Calculated properties

hydrogen interstitial (H_i) in amorphous In-Si oxide with In:Si = 5:1 (mean over O sites bonded to 1 In + 1 Si) was studied in r²SCAN (remark: a learned potential made the glass; not checked against measurements), where its energy relative to the average O site (charge +1) equals -0.04 eV.